DFT results

Task: estimate the MS1 result for Tl$_{2}$O$_{2}$ClBr in Pmm2.
Answer: hole mass (harmonic mean over directions) 1.948 m_e

Task: estimate the PET-OMat-S+D3(BJ) (machine-learned potential) result for the (010) facet of InGaAlP$_{3}$ in Cc (5.9 Å film).
Answer: surface energy 1.1 J/m2

Q: What does r2SCAN+SOC give for a neutral Zn-on-Bi antisite in CuZnBi in F-43m (24-atom cell)?
A: The density of states within about 0.4 eV of the Fermi level is 0.302 states/eV per atom.

Q: What does DFT-PBEsol give for Nb$_{3}$SiN in Cmcm?
A: The volume is 14 Å³/atom.

Q: What does DFT-r2SCAN give for HfTiTaPd in P4mm?
A: The formation energy is -0.3 eV/atom.

Task: estimate the SevenNet-l3i5 (machine-learned potential) result for CoNi$_{2}$Cu in I4/mmm.
Answer: bulk modulus 228 GPa

Q: What does DFT-r2SCAN give for a neutral yttrium-on-rhodium antisite in Y$_{2}$Rh$_{3}$Au in R$\bar{3}$m (24-atom cell, from the pure elements)?
A: The formation energy is 1.4 eV.

Q: What does DFT-PBEsol give for a neutral missing aluminum atom in AuCu$_{2}$AlS$_{4}$ in I$\bar{4}$2m (32-atom cell, from the pure elements)?
A: The formation energy is 4.2 eV.

Q: What does DFT-HSE06 give for the (010) surface of HgZn4S3Te2 in Cm (4.1 Å film)?
A: The calculated band gap is 3.2 eV.

Task: estimate the DFT-HSE06 result for gallium at the zinc position in Mg$_{3}$Cd$_{2}$ZnS$_{6}$ in P3m1 (1 in 4) (remark: doubtful).
Answer: calculated widest gap near the Fermi level 1.915 eV, net spin moment of the cell 0.500 μB and largest spin moment on one atom 0.172 μB

Task: estimate the DFT (LDA) result for B3N2As in R32 (remark: doubtful: it includes the strain energy of another functional's geometry).
Answer: formation energy -0.6 eV/atom

Task: estimate the SCAN result for Sb substituting for Ge in YAlGeO5 in Pbam (1 in 4).
Answer: net spin moment of the cell 1 μB and largest spin moment on one atom 0.256 μB